First-principles data

HgCd2Te2Se [I-4m2] by HSE06 → strongest infrared line in HSE06 120 cm⁻¹, strength of the strongest infrared line in HSE06 303 km/mol per formula unit, strength per volume of all the infrared lines in HSE06 4.68 km/mol per Å³, share of the strongest infrared line in the strength of all, in HSE06 33 %, highest vibration at Γ, without the longitudinal shift, in HSE06 162 cm⁻¹
BeCdSn2As4 [I-4] by r2SCAN+rVV10 → bulk modulus 64 GPa
Cd3BeTe4 [P-43m] by r2SCAN0 → computed least direct gap 2.99 eV, computed band gap with spin-orbit coupling 2.69 eV, density 5.69 g/cm³, energy above competing phases 38 meV/atom
NiAuBi2 [P-3m1] by Ziman's formula (on r2SCAN's electron-phonon coupling, with PBEsol's spin-orbit correction) → rise of the phonon-limited resistivity with temperature at 300 K in r2SCAN, with any correction for spin-orbit coupling 0.342 % per K
Nb8Fe [R-3], wavelength: 633, thickness: 10 by r2SCAN+rVV10, from the optical spectrum → plasma energy of the free electrons 4.54 eV
SrMn2P2 [P-3m1] by r2SCAN → volume 21.1 Å³/atom
Sr6ScAl(BO3)6 [R-3] by r2SCAN0 (remark: without LO-TO splitting) → highest zone-center phonon frequency 1383 cm-1
PrCd3P3 [P63/mmc] by HSE06 (remark: 4f levels left out) → computed band gap 1.00 eV